Simulation summary

compound	system	method	remark	quadrupole coupling eQVzz/h of ⁹¹Zr [MHz]
monoclinic ZrO2	Si dopant on a Zr site adjacent to a Ti dopant on a Zr site, charge -1, spin 1/2, about C1 symmetry, nucleus: Zr with 7 O at 2.07 to 2.25 Å, 3.37 Å from the atom with the most spin	r2SCAN on HSE06 geometries	not checked against measurements	-25.6